First-principles data

With r2SCAN0, we obtain for Nb substituting for Sn (Nb_Sn) in SnPtS₂Se₂ (P3m1, No. 156) (1 in 4) a theoretical widest gap near the Fermi level of 0.355 eV and a theoretical gap between filled and empty levels of 0.000 eV.

Calculations on a neutral Se vacancy (site 2 of 3) in In2Ga2SSe3 (P3m1) (under +1% of biaxial strain in the (0001) plane (on the ordered crystal's own axes), 32-atom cell) with HSE06@PBE (remark: doubtful: the k-points may have missed a band edge, or a crossing of bands) yield a theoretical widest gap near the Fermi level of 0.387 eV.

With r2SCAN+D4, we obtain for In substituting for Cd (In_Cd) in Cd₄Se₃S (P-43m, No. 215) (1 in 16) a theoretical widest gap near the Fermi level of 0.996 eV and a theoretical gap between filled and empty levels of 0.000 eV.

Calculations on a neutral Se interstitial in In2SeS (R3m) (28-atom cell) with PBE0@PBE yield a theoretical widest gap near the Fermi level of 2.086 eV and a theoretical gap between filled and empty levels of 2.086 eV.